First-principles data

With HSE06, we obtain for LuLaO3 (R-3, no. 148) (without spin polarization) a ΔE_f of -3.55 eV atom⁻¹.
With r2SCAN+U, we obtain for the Ti5Ca3O12 (010) surface (R-3c, no. 167) (remark: with the H2O split) a ΔE_ads(H2O) at a metal/metalloid cation site of -2.51 eV and an E_ads(CO) − E_ads(H2O) on a metal or metalloid ion of 0.94 eV.
Calculations on MoTiN2 (Imm2, no. 44) with r2SCAN yield a shear modulus of 240 GPa and a Young's modulus E of 580 GPa.
Calculations on MoBi2O5Cl2 (C2/m, no. 12) with r2SCAN+D4 yield a mean atomic volume of 17.0 Å3/atom.
With r2SCAN+rVV10, we obtain for Cs2InGaF6 (R3) a ΔE_f of -2.81 eV atom⁻¹.
Calculations on CuFe2 (Fmmm, no. 69) with r2SCAN yield a mean atomic volume of 11.7 Å3/atom.
Calculations on the Th2La3Ge3 (10-11) surface (P63/mcm, no. 193) with r2SCAN yield a surface formation energy of 1.03 J/m².
With r2SCAN, we obtain for Cu4Ni2Co (R-3m, no. 166) (remark: the magnetic order is undecided) a magnetic moment of 0.46 μB per atom.
With the study of a defect in HSE06 (on r2SCAN's structures), we obtain for a substitutional S impurity at the As site in VO5As (Pnma, no. 62) a donor level below the CBM (HSE06) of 1.24 eV and a HSE06 energy separation between the deepest defect level and the nearest band edge of 1.24 eV.
Calculations on Hf4TlGaPbN2 (P3m1) with r2SCAN yield a shear modulus of 72 GPa and a Young's modulus E of 183 GPa.
With HSE06, we obtain for Ca2LiIBr2ClF (P21/m, no. 11) a theoretical band gap E_g of 4.44 eV.
Calculations on Cu5CdSi8O24H4 (P-1, no. 2) with r2SCAN+U+rVV10 yield a shear modulus of 31 GPa and a Young's modulus E of 79 GPa.
Calculations on Ir27Os8Ta5 (P-6m2, no. 187) with r2SCAN yield a magnetic moment of 0.00 μB per atom.
With r2SCAN, we obtain for a neutral vacant Ir site in Ir17Y6 (P-6m2, no. 187) a net moment change per monovacancy (ΔM_vac) of 0.00 Bohr magnetons.
With the study of adsorption in HSE06 (starting from r2SCAN's structures), we obtain for the Al3Pt2 (01-11) surface (P-3m1, no. 164) a CO adsorption energy (HSE06) of -0.88 eV.
With r2SCAN, we obtain for pyrochlore Ir2Tl2O7 a mean atomic volume of 12.1 Å3/atom.
With r2SCAN, we obtain for the BiLa3O6 (111) surface (Ia-3, no. 206) a VBM depth below vacuum of 4.65 eV.
Calculations on In2BeO4 (Pnma, no. 62) with r2SCAN yield a D_calc of 6.33 g/cm3 and a cohesive energy (E_coh) of 4.99 eV atom⁻¹.
Calculations on the scheelite-type ZrGeO4 (114) surface with r2SCAN yield a surface formation energy of 1.32 J/m².
Calculations on HfRhAl6Ag8F32 (P-1, no. 2) with r2SCAN (remark: the magnetic order is undecided) yield a max. atomic moment of 0.72 Bohr magnetons, a saturation magnetic polarisation J_s of 0.02 T and a ferromagnetic stabilization energy relative to the lowest competing magnetic order of 0.0 meV per magnetic atom.
With r2SCAN, we obtain for Hg2MgO2 (R-3m, no. 166) a theoretical band gap E_g of 0.97 eV.
With PBEsol, we obtain for the (110) surface plane of baryte (BaSO4) (remark: perhaps lowered by a distortion) a surface formation energy of 0.42 J/m².
With r2SCAN+U, we obtain for CsFeSi2O6 (P1) a magnetic moment of 0.00 μB per atom.
Calculations on the WTl2O4 (101) surface (P212121, no. 19) with r2SCAN+rVV10 yield a VBM depth below vacuum of 6.16 eV.
With r2SCAN, we obtain for NiSc2Sb2 (P-4m2, no. 115) a magnetic moment of 0.00 μB per atom.
With SCAN, we obtain for Mn3SbON3 (R3m, no. 160) a max. atomic moment of 3.80 Bohr magnetons, a saturation magnetic polarisation J_s of 0.00 T, a magnitude of the spin polarization at the Fermi level of 0.00 % and a ferromagnetic stabilization energy relative to the lowest competing magnetic order of -273 meV per magnetic atom.
Calculations on Pt2NiNa2Si3 (P3m1, no. 156) with r2SCAN+rVV10 yield a theoretical band gap E_g of 0.00 eV.
With HSE06, we obtain for BeSi4O9 (P-1) a theoretical band gap E_g of 7.54 eV.
Calculations on Sr9As16Te9 (Pmn21, no. 31) with r2SCAN+rVV10 yield a mean atomic volume of 30.7 Å3/atom.
Calculations on Al3BeMgBO8 (Pmn21, no. 31) with r2SCAN yield a ΔE_f of -3.12 eV atom⁻¹.
Calculations on the (11-1) surface of HoNi2B2 (C2/c) with RPBE yield an energy of oxygen adsorption with the revised Perdew–Burke–Ernzerhof (RPBE) functional of -1.31 eV, an energy of carbon adsorption with the revised Perdew–Burke–Ernzerhof (RPBE) functional of 1.84 eV and a RPBE adsorption energy difference E_ads(C) − E_ads(O) of 3.15 eV.
With HSE06, we obtain for ordered CuAlSe0.5S1.5 (C2, no. 5) a theoretical band gap E_g of 2.86 eV.